Computed values

At the DFT-HSE06 level, Sn2GeN4 in Imma shows a computed energy gap of 1.68 eV.

According to HSEsol, a (101)-oriented AgCu9 surface in P4/mmm (d_slab = 10.2 Å) has a computed energy gap of 0.00 eV.